According to DFT-r2SCAN, Ca₂Fe₂Si₂N (C2/m) has an elastic stiffness C44 of 75.4 GPa, an elastic stiffness C55 of 61.2 GPa, an elastic stiffness C66 of 66.6 GPa, an elastic stiffness C15 of 10.1 GPa, an elastic stiffness C25 of 5.1 GPa and an elastic stiffness C35 of -9.6 GPa.